Computed values

We ran mBJ on ordered NiSb0.5P1.5 (space group Pc) and found that its theoretical offset of the smallest direct gap above Eg from the modified Becke–Johnson (mBJ) potential is 0.09 eV.